Simulation summary

We ran HSE06 on Hf3Pt3As4 (I-43d) and found that its calculated direct gap E_g^dir is 1.86 eV, its calculated band gap with SOC is 1.51 eV and its calculated direct gap E_g,dir with spin-orbit coupling included is 1.68 eV.
When TiICl2 (P-1) is calculated with HSE06, the calculated direct gap E_g^dir is 2.45 eV and the calculated band gap with SOC is 2.41 eV.
We ran HSE06 on In4IBrCl2 (P2/m) and found that its calculated direct gap E_g^dir is 1.33 eV, its calculated band gap with SOC is 1.28 eV and its calculated direct gap E_g,dir with spin-orbit coupling included is 1.28 eV.
When TlPbTmCl6 (P-31c) is calculated with HSE06 (remark: 4f levels left out), the calculated direct gap E_g^dir is 4.97 eV.
We ran HSE06 on Na2Cr2SnS6 (C2/m) and found that its calculated direct gap E_g^dir is 2.75 eV and its calculated band gap with SOC is 2.55 eV.
When Li4BiInO6 (C2) is calculated with r²SCAN, the calculated direct gap E_g^dir is 2.60 eV and the calculated band gap with SOC is 2.46 eV.
When RbSc(AsO4)F (Pna21) is calculated with HSE06, the calculated direct gap E_g^dir is 6.31 eV and the calculated band gap with SOC is 6.28 eV.
We ran r2SCAN+rVV10 on P2N6H10S (P21/c) and found that its calculated direct gap E_g^dir is 4.75 eV.